Calculated properties

RhCuAg3 (Cm) by PBEsol → average DOS within approximately ±0.4 eV of the Fermi level 0.643 states/eV per atom, G_H 42.17 GPa, VRH Young's modulus 115.7 GPa, highest Γ-point phonon frequency of the simulation cell 204.1 cm-1, RhCu4–RhAg4 mixing energy (I4/m endmembers as reference) 54.21 meV/atom, Poisson's ratio (Hill) 0.372
tetragonal AgBiCr2F8 (I422) by PBEsol → volume 13.9 A^3/atom
rhombohedral Al2GaInN4 (R3m), ε_biax = -2.4% in the (0001) plane by PBEsol on HSE06 bands + SOC → mean mobility of electrons over crystal directions at room temperature 627.2 cm² V⁻¹ s⁻¹, electron mobility at room temperature averaged over directions in the strained plane 542.5 cm² V⁻¹ s⁻¹, out-of-plane component of the electron mobility μ_n under in-plane strain (300 K) 796.7 cm² V⁻¹ s⁻¹, isotropically averaged hole mobility (T = 300 K) 22.27 cm² V⁻¹ s⁻¹, 300 K average hole mobility in the plane of the applied strain 33.39 cm² V⁻¹ s⁻¹, component of the hole mobility tensor normal to the strained plane at room temperature 0.027 cm² V⁻¹ s⁻¹
hexagonal AlHfPd2 (P63/mmc) by HSE06 → average DOS within approximately ±0.2 eV of the Fermi level 0.421 states/eV per atom